Simulation summary

| formula | symmetry | case | observed | theory | remark | result |
|---|---|---|---|---|---|---|
| Bi3W2SbO12 | P1 | - | - | r²SCAN, without spin-orbit coupling, averaged at 300 K, over all directions | - | mean hole effective mass m_h* 4.11 m0 |
| HgZnS2 | R3m | temperature: 300, mass of: Hg, mass: 114.8 | - | Boltzmann equation in r²SCAN, with Hg's mass set to 114.8 | - | share of κ_lat due to interband phonon tunnelling at 300 K (r2SCAN, Boltzmann equation, mass substitution on one element) 6.20 %; four-phonon contribution to the total scattering rate of heat-carrying phonons at 300 K with one element's mass modified (BTE, r2SCAN) 34.1 %; mean free path above which phonons carry half of the heat at 300 K (Boltzmann transport equation, r²SCAN, altered mass for one element) 9.5 nm; BTE-calculated LTC along the a axis at 300 K using r2SCAN with one element assigned a different mass 2.05 W m-1 K-1; κ_l,b (300 K, BTE, r2SCAN, mass substitution on one element) 2.05 W m-1 K-1; phonon thermal conductivity in the c direction at 300 K from the BTE with r2SCAN force constants and one element assigned a different mass 1.46 W m-1 K-1 |
| Sc5O7 | C2/m | (20-1) surface | - | r2SCAN | - | work function Φ 3.0 eV |
| LiGaSi | F-43m | - | - | AMSET without the carriers' screening of phonons (r²SCAN's bands fitted to HSE06's, with spin-orbit coupling) | - | fraction of electron scattering due to polar phonons in the pure crystal at 600 K 67 %; AMSET n-type PF_best/PF_worst at 600 K and the optimal doping for the best axis 1.0; (S²σ)_max along the best-performing axis (n-type, T = 600 K, AMSET) 64.7 μW/(cm K²); AMSET n-type conductivity at 600 K for n = 10¹⁹ cm⁻³ 293 S/cm; electron drift mobility μ computed using AMSET at a carrier density of 10¹⁹ cm⁻³ and 600 K 183 cm²/(V s) |
| NbNi15Al4 | P4/mmm | - | - | r2SCAN | - | elastic shear modulus 105 GPa; modulus of elasticity 269 GPa |
| Mg2InAsN4 | Pmn2_1 | - | - | Boltzmann equation in the hybrid HSE06 | - | relative coherence contribution to the lattice thermal conductivity at 300 K (BTE, HSE06) 0.40 %; ratio of maximum to minimum directional lattice thermal conductivity at 300 K from the Boltzmann transport equation with HSE06 1.33; smallest principal value of the HSE06 BTE lattice thermal conductivity tensor at 300 K 32.47 W m-1 K-1; mode-averaged phonon linewidth normalized by frequency at 300 K with the HSE06 hybrid functional 0.5 %; average κ_L at 300 K (HSE06, BTE) 39.39 W m-1 K-1 |
| Th3Au | Cmcm | - | - | the bands' velocities (r²SCAN, with PBEsol's spin-orbit correction) | - | ħω_p (r²SCAN) 3.29 eV |
| α-VO(SO4) | P4/n | - | density = 3.36 g/cm³ (α, powder, X-ray density) | r²SCAN+U | - | density 3.40 g cm⁻³; decomposition energy (negative if stable) 16 meV/atom |
| chalcopyrite CuGaTe2 | - | temperature: 300 | thermal conductivity = 0.064 W/(cm K), or 6.4 W/(m K) (chalcopyrite) | r2SCAN | - | r2SCAN BTE lattice thermal conductivity along c at 300 K 11.88 W m-1 K-1 |
| LaMo2O6 | P2_1 | - | - | r²SCAN+U | - | maximum on-site magnetic moment 1.05 Bohr magnetons; magnetisation μ_0M 0.00 T; E(lowest non-FM order) − E(FM) -3 meV per magnetic atom |
| Sm3Mg4Ge4 | Immm | non-spin-polarized | - | r2SCAN | 4f levels left out | calculated E_g 0.0 eV |
| Ba3In2P4 | C2/c | - | - | r2SCAN | - | volume per atom 30 Å³ per atom |
| K3BS3 | P21/c | - | - | HSE06 | - | calculated smallest direct band-gap energy E_g,dir 3.85 eV; density 1.94 g cm⁻³; decomposition energy (negative if stable) -93 meV/atom |
| Ga4Sb3As | I-42m | - | - | r²SCAN+rVV10 | - | highest principal lattice thermal conductivity (LTC) at 300 K from an r2SCAN phonon BTE calculation 22.94 W m-1 K-1 |
| Ta2O2(Se2O5)(SeO3)2 | Pc | - | - | r²SCANh | - | volume per atom 14 Å³ per atom |
| Ba2InSbSe5 | Cmc2_1 | - | - | r²SCAN+rVV10 | without LO-TO splitting | highest Γ-point phonon frequency 236 1/cm |